Computed values

Task: estimate the HSE06 result for Li₂NiF₆ (space group P4₂/mnm, #136).
Answer: calculated min. direct gap 4.12 eV